[transition-state theory on rev-vdW-DF2//r2SCAN+rVV10] amorphous Si2N2O with 1.7 × 10¹⁴ NH2/cm², 3.4 × 10¹⁴ OH/cm² and 3.4 × 10¹⁴ NH/cm², etch step (*O)Si(OH)3 + H2O(g) → *OH + Si(OH)4(g) (H2O breaking the last Si-O back bond; once the site has reacted with 2 H2O), reacting Si initially has O nearest neighbors at 1.62, 1.62, 1.63 and 1.63 Å and loses its bond to the one at 1.62 Å, 1.18 nm² cell (remark: r2SCAN+rVV10 missed its lab check on barriers; its edge-sharing tetrahedra may be unusually reactive; one patch of a glass that a learned potential made; one site of one small amorphous model; the surface is metastable, as it has a lower form): log10 of the forward rate per vacant site (s⁻¹) from the gas at a reactant partial pressure of 1 Torr and 25 °C = -14.5, log10 of the forward rate per vacant site (s⁻¹) from the gas at a reactant partial pressure of 1 Torr and 250 °C = -7.7, log10 of the forward rate per vacant site (s⁻¹) from the gas at a reactant partial pressure of 1 Torr and 600 °C = -4.0, decadic logarithm of the barrier-crossing rate constant in s⁻¹ from the adsorbed state at 25 °C = -11.8, decadic logarithm of the barrier-crossing rate constant in s⁻¹ from the adsorbed state at 250 °C = -1.7, decadic logarithm of the barrier-crossing rate constant in s⁻¹ from the adsorbed state at 600 °C = 3.7
[r2SCAN meta-GGA] polar orthorhombic HfO2 (space group 29) with cation-site Be at 3.12% and compensating O vacancies on 1.56% of the O sublattice, (111) film, biaxial strain ε = -2%, one quasi-random cation arrangement in a Hf31BeO63 cell (remark: not checked against measurements): unit-cell edge length a = 5.204 angstrom, b lattice parameter = 5.006 angstrom, unit-cell dimension along the c axis = 5.007 angstrom
[r2SCAN with semicore states] amorphous In2O3, In atom (bonded to 6 O at 2.12 to 2.26 Å), defect-free, quenched sample 5 (remark: such values missed their lab check, which had only other elements; a learned potential made the glass): indium-115 quadrupolar coupling C_Q = 211 MHz
[harmonic transition-state theory on rev-vdW-DF2] decomposition of adsorbed SiCl4 to adsorbed SiCl3 and adsorbed Cl on silicon-terminated tetragonal WSi2(112) with 4.8 preadsorbed chlorine atoms per square nanometer, surface cell area 1.24 nm² (remark: this method missed its lab check on clean surfaces' barriers; the surface itself rearranges; the layer rearranges into a higher form than its reference, and a lower one may exist; the barrier may be too high, as the path starts above the reactants' lowest state): log10(k_rev/s⁻¹) at 300 °C, per site at unit coverages = -2.8
[DD-r2SCAN] aluminum nitride, C atom occupying a N lattice site adjacent to a Mg atom occupying an Al lattice site (C_N–Mg_Al), most stable configuration of each charge state (remark: the spin is unsure; not checked against measurements): relaxation volume ΔV_rel of the 0 charge state = 8.7 Å³, formation energy sensitivity to equibiaxial tensile strain in the (001) plane for the defect with charge 0, ∂E_form/∂ε = -246 meV/%, dE_f/dε for uniaxial stress ∥ [100] (ε > 0 in tension, q = 0, min. over orientations) = -111 meV/%, strain derivative of the defect formation energy for uniaxial stress along [100] (tensile strain positive), charge state 0, maximum over defect orientations = -42 meV/%
[r2SCAN meta-GGA] h-boron nitride (#194), N-on-B antisite (N_B), net magnetization 1 μB (q = +1), 0 μB (q = 0): mass-weighted displacement ΔQ between charge states +1 and 0 = 1.94 amu^½ Å, largest shift in atomic position between the relaxed +1 and 0 charge states = 0.43 angstrom
[PBE0-D3(BJ)/SMD//B3LYP-D4] cleavage of the Sc–O bond of the scandium silicate cluster model Sc(OH)2(H2O)-OSi(OH)3 by OH⁻ in water, explicit solvation by 3 extra waters, 1 molar etchant, hydrolytic mechanism (remark: this method missed its lab check; includes the metal's uptake of water; the metal may hold too few waters; forms with a further bridge, which can be much lower, were left out): relative Gibbs energy of the pre-reactive complex (25 °C, separated reactants as zero) = -62.5 kJ mol⁻¹, free energy barrier to Sc–O bond breaking measured from the isolated reactants at 25 °C = -21.6 kJ mol⁻¹, product-complex free energy at 25 °C, referenced to the free reactants = -45.9 kJ mol⁻¹
[HSE06 hybrid DFT] IGZO (#10), Al atom occupying a Zn lattice site adjacent to a vacant In site (Al_Zn–Va_In), cation-ordered structure, In site coordinated by 6 O, average distance 2.19 Å, total magnetic moment 1 μB for q = +1 and 2 μB for q = 0, metastable configuration for q = +1 (remark: the same atoms are lower as another defect; may be a broken-symmetry spin state; one charge is never the lowest (negative U); the spin is unsure; from an extrapolated curve; such values missed their lab check): E(q = +1, Req of q = 0) − E(q = +1, Req of q = +1) = 1.13 eV, electron–phonon coupling strength (Huang–Rhys factor) in charge state +1, from the geometry of charge state 0 = 37
[r2SCAN+rVV10] shorted BaTiO3-based FeCAP (P4mm phase, (001) orientation) with Pt(001) electrodes, 17 cation layers with BaO termination, fcc Pt coherently strained to the film in-plane, ideal abrupt interfaces, single domain, full Pb substitution of the outermost cation plane at the top interface, polarization directed toward the bottom interface (remark: not checked against measurements): polarisation along the film normal at mid-thickness as a proportion of its bulk value = 108 %
[r2SCAN+rVV10 with HSE06 band edges] rhombohedral bismuth telluride (#166), Ti interstitial (Ti_i), under the most favourable growth conditions for the dopant, Δμ_Ti = -1.61 eV relative to the elemental phase (remark: a lower state may be missing; not checked against measurements): E_form at the VBM (q = +4) = -0.24 eV, E_form at the VBM (q = +3) = -0.15 eV, E_form at the VBM (q = +2) = 0.20 eV, defect formation energy at mid-gap = 1.05 eV
[HSE06 on r2SCAN geometries] hydroxylated α-cristobalite SiO2(101) surface (4.9 ≡Si–OH per nm²) with HF added at 2.5 per nm², one impact of a neutral 25 eV Ar atom, perpendicular incidence, target point 0.1 Å from the highest Si, line 0.65 Å from F lying 0.4 Å above the top and 0.10 Å from Si lying 1.1 Å below the top, substrate at 0 K, snapshot at the projectile's force maximum (remark: not checked against measurements; one trajectory, not a mean): potential energy U, with U = 0 for the slab at rest and the projectile infinitely far away = 8.13 eV
[HSE06 hybrid DFT] β-silicon carbide, Al atom occupying a Si lattice site adjacent to a C-on-Si antisite (Al_Si–C_Si), most stable configuration of each charge state (remark: not checked against measurements): V_rel (q = +1, EF = VBM) = -2.8 Å³, trace of the relaxation volume tensor for q = +1, EF at the CBM = -3.2 Å³, minimum dE_f/dε over defect orientations for biaxial tensile strain in the (001) plane, q = +1, EF at the VBM = 47 meV/%, maximum dE_f/dε over defect orientations for biaxial tensile strain in the (001) plane, q = +1, EF at the VBM = 66 meV/%, strain derivative of the defect formation energy for uniaxial stress along [110] (tensile strain positive), charge state +1, EF at the VBM, minimum over defect orientations = -8 meV/%, max. dE_f/dε over orientations (uniaxial stress ∥ [110], tensile ε > 0, q = +1, EF = E_VBM) = 58 meV/%
[BEEF-vdW on rev-vdW-DF2 geometries] H/Ge(111) (1 ML, on-top sites), ordered monolayer of the alkyne C6H10 (Ge-H* + R-C≡CH → Ge-CH=CHR*, R = butyl), 4.81 molecules/nm², 2 per cell (remark: not checked against measurements): ΔE_rxn per molecule (vs uncoated surface + gas, negative if favourable) = -1.98 eV
[rev-vdW-DF2 with HSE06 band edges] 2H-molybdenum ditelluride (#194), H interstitial (H_i), atoms exchanged with reservoirs of the pure elements (remark: not checked against measurements): defect formation energy at mid-gap = 0.28 eV, most stable charge state with the Fermi level at midgap = 1 e
[r2SCAN meta-GGA] amorphous multicomponent oxide with In, Ga and Zn cations in a mole ratio of 1:1:2, Ga atom (bonded to 4 O; 3.25 Å from the defect) at an O vacancy holding one H (charge +1; as H on metal; the missing O was bonded to 2 In and 2 Zn; nearest metals Zn at 1.7 Å, In at 2.2 Å, In at 2.5 Å, Zn at 2.7 Å and Ga at 3.2 Å) (remark: not checked against measurements; a learned potential made the glass; without the cell's charged background, about 0.2 eV higher per unit of positive charge; with the core hole its sign may differ): initial-state Ga 1s core-level shift (CLS) from the mean Ga binding energy in the defect-free film = 0.12 eV, Ga 1s BE shift (initial state only, same atom, defective minus pristine) = 0.20 eV
[harmonic transition-state theory on rev-vdW-DF2] surface reaction AlH(ads) → Al(ads) + H(ads) on Al/Ru-terminated RuAl(110) (remark: this method missed its lab check on barriers): log10(k_rev/s⁻¹) at 300 °C, per site at unit coverages = 11.3